Computed values

formula  space group  theory  atomic volume [Å3/atom]
orthorhombic ordered CdS0.75Se0.25  Pmmm  HSE03  21.1
BaTa2Se3S3  Cm  HSE06  28.3